First-principles data

inverse perovskite Sr3SnO (under biaxial strain of -3% in the (001) plane) was studied in AM05, where its 589 nm reflectivity equals 39.12 %, its refractive index at 589 nm equals 3.306, its 589 nm extinction coefficient equals 1.784, its refractive index at 193 nm equals 0.911 and its 193 nm extinction coefficient equals 1.367.

Within WC, NbCu3Al [Cmcm] (under uniaxial strain of +1.5% in the [001] direction) is found to have a density of states N(E) averaged over approximately EF ± 0.2 eV of 0.455 states/eV per atom.

Within WC, MgCoGa [P4/nmm] is found to have a computed Eg of 0.00 eV.

La3Ni2O6 [I4/mmm] was studied in HSEsol, where its density of states N(E) averaged over approximately EF ± 0.4 eV equals 0.157 states/eV per atom.